Simulation summary

| compound | symmetry | system | theory | average volume per atom [Å^3/atom] |
|---|---|---|---|---|
| rhombohedral ZnSnS₂ | R3̄m, rhombohedral | +1% [0001] uniaxial strain | DFT-LDA | 23.3 |
| rhombohedral ordered Ge₂.₅Si₀.₅C | R3m, rhombohedral | +1% isotropic strain within the (0001) plane | PET-MAD-S 1.6 (machine-learned potential) | 16.9 |